Computed values

According to r2SCAN, AgAl₅S₈ (F4̄3m) (temperature: 600 K) has an upper cut-off frequency enclosing 50% of the integrated spectral thermal conductivity κ(ω) of 57 cm-1 and an upper cut-off frequency enclosing 90% of the integrated spectral thermal conductivity κ(ω) of 229 cm-1.
At the r2SCAN+U level, chromium(III) fluoride (CrF₃) (R3̄c) (temperature: 600 K) shows an upper cut-off frequency enclosing 50% of the integrated spectral thermal conductivity κ(ω) of 95 cm-1 and an upper cut-off frequency enclosing 90% of the integrated spectral thermal conductivity κ(ω) of 350 cm-1.
According to r2SCAN+rVV10, Ca₈Bi₃Sb₃ (C2) (temperature: 600 K) has an upper cut-off frequency enclosing 50% of the integrated spectral thermal conductivity κ(ω) of 30 cm-1 and an upper cut-off frequency enclosing 90% of the integrated spectral thermal conductivity κ(ω) of 71 cm-1.
According to r2SCAN+rVV10, yttrium oxynitrate (YO(NO₃)) (Pcca) (temperature: 300 K) has an upper cut-off frequency enclosing 50% of the integrated spectral thermal conductivity κ(ω) of 95 cm-1 and an upper cut-off frequency enclosing 90% of the integrated spectral thermal conductivity κ(ω) of 472 cm-1.
According to r2SCAN, Cs₂CuF₄ (Cmce) (temperature: 300 K) has an upper cut-off frequency enclosing 50% of the integrated spectral thermal conductivity κ(ω) of 29 cm-1 and an upper cut-off frequency enclosing 90% of the integrated spectral thermal conductivity κ(ω) of 116 cm-1.
At the r2SCAN+rVV10 level, In4As3P (Pmm2) (at 600 K) shows an upper cut-off frequency enclosing 50% of the integrated spectral thermal conductivity κ(ω) of 34 cm-1 and an upper cut-off frequency enclosing 90% of the integrated spectral thermal conductivity κ(ω) of 71 cm-1.
At the r2SCAN level, Cu₄NiSi₂S₇ (P1) (temperature: 600 K) shows an upper cut-off frequency enclosing 50% of the integrated spectral thermal conductivity κ(ω) of 36 cm-1 and an upper cut-off frequency enclosing 90% of the integrated spectral thermal conductivity κ(ω) of 61 cm-1.
At the r2SCAN+rVV10 level, InAl₃Te₄ (P6₃mc) (temperature: 300 K) shows an upper cut-off frequency enclosing 50% of the integrated spectral thermal conductivity κ(ω) of 54 cm-1 and an upper cut-off frequency enclosing 90% of the integrated spectral thermal conductivity κ(ω) of 85 cm-1.
According to r2SCAN, columbite-type magnesium metavanadate (temperature: 300 K) has an upper cut-off frequency enclosing 50% of the integrated spectral thermal conductivity κ(ω) of 87 cm-1 and an upper cut-off frequency enclosing 90% of the integrated spectral thermal conductivity κ(ω) of 263 cm-1.
At the r2SCAN level, K₃Gd(PO₄)₂ (P2₁/m) (temperature: 300 K) shows an upper cut-off frequency enclosing 50% of the integrated spectral thermal conductivity κ(ω) of 53 cm-1 and an upper cut-off frequency enclosing 90% of the integrated spectral thermal conductivity κ(ω) of 179 cm-1.
According to r2SCAN, La₆RhO₁₂ (R3̄) (temperature: 600 K) has an upper cut-off frequency enclosing 50% of the integrated spectral thermal conductivity κ(ω) of 45 cm-1 and an upper cut-off frequency enclosing 90% of the integrated spectral thermal conductivity κ(ω) of 129 cm-1.
At the r2SCAN+rVV10 level, La₂TeS₂ (Immm) (temperature: 300 K) shows an upper cut-off frequency enclosing 50% of the integrated spectral thermal conductivity κ(ω) of 59 cm-1 and an upper cut-off frequency enclosing 90% of the integrated spectral thermal conductivity κ(ω) of 208 cm-1.
At the r2SCAN+U level, perovskite erbium orthoferrite (temperature: 600 K) shows an upper cut-off frequency enclosing 50% of the integrated spectral thermal conductivity κ(ω) of 61 cm-1 and an upper cut-off frequency enclosing 90% of the integrated spectral thermal conductivity κ(ω) of 284 cm-1.
At the r2SCAN+U level, MgNiPdO₄ (Imma) (temperature: 300 K) shows an upper cut-off frequency enclosing 50% of the integrated spectral thermal conductivity κ(ω) of 66 cm-1 and an upper cut-off frequency enclosing 90% of the integrated spectral thermal conductivity κ(ω) of 162 cm-1.
According to r2SCAN, LuAgSe₂ (P2₁2₁2₁) (temperature: 300 K) has an upper cut-off frequency enclosing 50% of the integrated spectral thermal conductivity κ(ω) of 20 cm-1 and an upper cut-off frequency enclosing 90% of the integrated spectral thermal conductivity κ(ω) of 76 cm-1.
According to r2SCAN, Ba2Cu(BO3)2 (C2/m) (at 300 K) has an upper cut-off frequency enclosing 50% of the integrated spectral thermal conductivity κ(ω) of 57 cm-1 and an upper cut-off frequency enclosing 90% of the integrated spectral thermal conductivity κ(ω) of 198 cm-1.
According to r2SCAN+rVV10, HgGaSbTe (R3m) (at 300 K) has an upper cut-off frequency enclosing 50% of the integrated spectral thermal conductivity κ(ω) of 46 cm-1 and an upper cut-off frequency enclosing 90% of the integrated spectral thermal conductivity κ(ω) of 78 cm-1.
At the r2SCAN level, Cs₂TiGe₃O₉ (P6₃/m) (temperature: 300 K) shows an upper cut-off frequency enclosing 50% of the integrated spectral thermal conductivity κ(ω) of 45 cm-1 and an upper cut-off frequency enclosing 90% of the integrated spectral thermal conductivity κ(ω) of 254 cm-1.
According to r2SCAN+rVV10, palladium phosphide sulfide (PdPS) (Pbcn) (temperature: 300 K) has an upper cut-off frequency enclosing 50% of the integrated spectral thermal conductivity κ(ω) of 54 cm-1 and an upper cut-off frequency enclosing 90% of the integrated spectral thermal conductivity κ(ω) of 124 cm-1.
At the r2SCAN+rVV10 level, vacancy-ordered double perovskite cesium hexachloroplatinate (temperature: 300 K) shows an upper cut-off frequency enclosing 50% of the integrated spectral thermal conductivity κ(ω) of 32 cm-1 and an upper cut-off frequency enclosing 90% of the integrated spectral thermal conductivity κ(ω) of 54 cm-1.
At the r2SCAN level, Cu₂HgSiSeS₃ (Cm) (temperature: 300 K) shows an upper cut-off frequency enclosing 50% of the integrated spectral thermal conductivity κ(ω) of 27 cm-1 and an upper cut-off frequency enclosing 90% of the integrated spectral thermal conductivity κ(ω) of 82 cm-1.
According to r2SCAN+U, ZnNiF₄ (Cmmm) (temperature: 300 K) has an upper cut-off frequency enclosing 50% of the integrated spectral thermal conductivity κ(ω) of 96 cm-1 and an upper cut-off frequency enclosing 90% of the integrated spectral thermal conductivity κ(ω) of 216 cm-1.
At the r2SCAN level, NaSm₃GeS₇ (P6₃) (temperature: 600 K) shows an upper cut-off frequency enclosing 50% of the integrated spectral thermal conductivity κ(ω) of 38 cm-1 and an upper cut-off frequency enclosing 90% of the integrated spectral thermal conductivity κ(ω) of 90 cm-1.
According to r2SCAN+rVV10, Ag₂MgSnTe₄ (I4̄) (temperature: 300 K) has an upper cut-off frequency enclosing 50% of the integrated spectral thermal conductivity κ(ω) of 16 cm-1 and an upper cut-off frequency enclosing 90% of the integrated spectral thermal conductivity κ(ω) of 54 cm-1.